Calculated properties

| compound | symmetry | system | functional | remark | result |
|---|---|---|---|---|---|
| Au2Sr2PAs | P-6m2, #187 | neutral Au on the As site (AuAs), 24-atom supercell, elemental reference states | r2SCAN meta-GGA | - | formation energy 1.33 eV |
| ZrY2Sb3 | I4/mmm, #139 | P substituting for Sb (PSb) (next to 2 Y and 4 Zr), 1 in every 15 substituted | DFT (PBEsol) | - | density of states within about 0.4 eV of the Fermi level 0.284 states/eV per atom |
| Ba2NiP | R3m | - | HSE06 hybrid DFT | - | calculated band gap 0.00 eV |
| In2Ga3AsSb4 | Imm2 | (010) surface, 4.4 Å film | DFT-LDA | doubtful: it includes the strain energy of another functional's geometry | surface energy 0.54 J/m2 |
| Sn4AuPd | P4/mmm, #123 | - | r²SCAN+SOC | - | density of states within about 0.4 eV of the Fermi level 0.397 states/eV per atom |
| Bi3In2Au6Sb | Pm, #6 | - | GAM | - | density of states within about 0.4 eV of the Fermi level 0.369 states/eV per atom |
| VTi2ZrN4 | F222, #22 | neutral H interstitial (H_i), periodic cell with 32 atoms | r²SCAN-L | - | density of states within about 0.4 eV of the Fermi level 0.412 states/eV per atom; spin polarisation near the Fermi level 3.93 %; net spin moment of the cell 0.364 μB; largest spin moment on one atom 1.633 μB |
| anti-CdI2-type dititanium oxide | - | N substituting for O (NO), 1 in every 9 substituted | HISS | - | density of states within about 0.4 eV of the Fermi level 0.216 states/eV per atom |
| BaSe2S | P-42_1m, #113 | (100)-oriented surface, thickness t = 3.5 Å | mTASK | - | electron affinity 2.30 eV |
| Pt2MoSi3 | Pmc2_1, #26 | vanadium substituting for Mo, 1 in every 4 substituted | HSE06 hybrid DFT | - | substitution energy -0.12 eV |
| MnSc3Mg2S8 | R-3m, #166 | Na substituting for Mg (NaMg), 1 in every 4 substituted | TM | - | density of states within about 0.4 eV of the Fermi level 0.098 states/eV per atom; spin polarisation near the Fermi level 95.84 %; net spin moment of the cell 7 μB; largest spin moment on one atom 3.737 μB |
| ordered Ta0.625Nb0.375C | P4/mmm, #123 | - | DFT (PBEsol) | - | density of states within about 0.4 eV of the Fermi level 0.330 states/eV per atom |
| Na4In3RhSe8 | R-3m | - | DFT (PBEsol) | - | formation energy -0.76 eV/atom |
| AgAl3 | P4/nmm | (110) surface, 4.1 Å film | optB86b-vdW | - | density of states within about 0.2 eV of the Fermi level 0.486 states/eV per atom |
| LaAgSeTe | R-3m | - | HSE06 hybrid DFT | - | calculated widest gap near the Fermi level 2.198 eV; calculated gap between filled and empty levels 2.198 eV |
| Cr2Hf2WC5 | R-3m | Mo substituting for W, 1 in 4 | r2SCAN meta-GGA | - | density of states within about 0.4 eV of the Fermi level 0.307 states/eV per atom; spin polarisation near the Fermi level 37.65 %; net spin moment of the cell 17.09 μB; largest spin moment on one atom 2.254 μB |
| AlHf3CN | P-3m1, #164 | - | r2SCAN meta-GGA | - | lattice constant a 3.235 Å; lattice constant c 19.52 Å |
| PbSeO4 | P21/c | (001) surface, 7.0 Å film | rev-vdW-DF2 | - | electron affinity 4.26 eV |
| CoRuHfSc | F-43m, #216 | (110)-oriented surface, thickness t = 8.9 Å | vdW-DF3-opt1 | doubtful: it includes the strain energy of another functional's geometry | surface energy 2.28 J/m2 |
| Ag3In | C2/m | neutral Ag vacancy (site 3 of 3), 32-atom cell | HISS | - | density of states within about 0.4 eV of the Fermi level 0.267 states/eV per atom |
| Sn3S3Se2Te | P1, #1 | I substituting for Te (ITe), 1 in every 4 substituted | rVV10 | - | density of states within about 0.4 eV of the Fermi level 0.218 states/eV per atom |
| EuMoO4 | I41/a | - | r²SCAN+SOC | - | largest spin moment on one atom 6.332 μB; largest orbital moment on one atom, in size 0.390 μB |
| Ag2MgGeS4 | I-4, #82 | - | HSE06 hybrid DFT | - | volume 22.6 Å³/atom |
| FeCoSi | Pnma | - | PBEsol+SOC | - | net magnetic moment 0.60 μB/atom |